DFT results

DFT-r2SCAN predicts that monoclinic Ge5Se6 in C2/m, #12 has a shear modulus of 22 GPa and a Young's modulus of 56 GPa.
r2SCAN+rVV10 gives tetragonal BeY2C2 in I4/mmm, #139 a magnetic moment of 0.0 μB per atom.
DFT-r2SCAN predicts that triclinic Cs8Mg3Sn(SeO4)8·24H2O in P-1, #2 has a density of 3.00 g/cm³, an energy above competing phases of 24 meV/atom and a cohesive energy of 3.71 eV/atom.
DFT-r2SCAN predicts that HfTi2Mn in Immm has a magnetic moment of 0.0 μB per atom.
DFT-r2SCAN predicts that monoclinic Li5GeAs3 in C2/c, #15 has a bulk modulus of 36 GPa.
DFT-r2SCAN gives the (11-20) surface of Zr6FeGa2 in P-62m (remark: on the first side of (11−20), next to Fe and Zr) an energy of H2's fragments side by side in r2SCAN of -1.73 eV.
band alignment in G0W0 (on r2SCAN's bands) gives the (100) facet of tetragonal InBa2O3F in P4/nmm, #129 an ionisation energy by G0W0 of 4.98 eV and an electron affinity by G0W0 of 0.66 eV.
DFT-r2SCAN gives the (110) facet of triclinic Zr15CoO32 in P1, #1 a surface energy of 1.4 J/m².
HSEsol gives monoclinic MoAl35N36 in Cm, #8 a volume of 10 Å³ per atom.
DFT-r2SCAN gives orthorhombic AlFeSc in Amm2, #38 a density of 4.36 g/cm³, an energy above competing phases of 1 meV/atom, a cohesive energy of 4.46 eV/atom and a states at Fermi level of 0.40 per eV per atom.
a search for surface states (r2SCAN) gives orthorhombic ordered ZnSn0.5Ge0.5N2 in Pmn2_1, #31 a theoretical reach of empty surface states into the gap of 0.00 eV, a theoretical reach of filled surface states into the gap of 0.09 eV and a theoretical part of the gap that surface states fill of 0.09 eV.
r2SCAN+rVV10 gives a neutral Zn vacancy in Mg2ZnAs2 in P3m1 (Zn-rich) a formation energy of 1.3 eV.